First-principles data

Formula	Theory	Result
O2 on Ir(111) precovered with 3/4 ML O under +10% strain	PET-MAD (a learned potential)	O2 dissociation barrier 0.00 eV; reaction energy for dissociative O2 adsorption -2.25 eV
O2 on Os(0001) at -1.25% strain, with oxygen at 3/4 ML	the mean of r2SCAN and BEEF-vdW	O2 dissociation barrier 0.80 eV; reaction energy for dissociative O2 adsorption -2.10 eV; initial work function before O2 adsorbs 6.21 eV
O2 on Re(0001) at -3% strain, with oxygen at 3/4 ML	PET-MAD (a learned potential)	O2 dissociation barrier 0.00 eV; reaction energy for dissociative O2 adsorption -7.27 eV
O2 on Cu(111) with 3/8 ML of preadsorbed O away from the pair	PET-MAD (a learned potential)	O2 dissociation barrier 0.00 eV; reaction energy for dissociative O2 adsorption -1.28 eV